Simulation summary

DFT-PBEsol run on YbNiAs (P-62m), at p = 6 GPa finished: DOS near E_F (about ±0.2 eV) = 0.515 states/eV per atom
MVS run on zirconium(IV) selenide (R3m), with the lattice vectors of MoSe2 finished: DOS near E_F (about ±0.2 eV) = 0.238 states/eV per atom, mean magnitude of the group velocity on the Fermi surface = 2.532 10⁵ m/s
PET-OMat-S+D3(BJ) (machine-learned potential) run on MgMn4SeTe4 (R3m) finished: formation energy per atom = -0.24 eV/atom
GAM run on La2Co2NiPt (Imm2) (remark: doubtful: it includes the strain energy of another functional's geometry) finished: relative energy taking the Pmma atomic ordering with 0% unlike-species pairs as zero = -28.05 meV per atom